According to hybrid DFT (HSE06), Mg on Al's site next to interstitial Cu in α-Al2O3 in R-3c (charge -1, spin 1/2, about C3 symmetry, nucleus: Al with 3 O at 1.79 Å and 1 Cu at 2.12 Å, with the most spin) (remark: this charge is never the stable one; the isotropic part lacks core polarization) has a principal ²⁷Al hyperfine value (smallest in size) of 1211 MHz, a principal ²⁷Al hyperfine value (middle in size) of 1211 MHz and a principal ²⁷Al hyperfine value (largest in size) of 1315 MHz.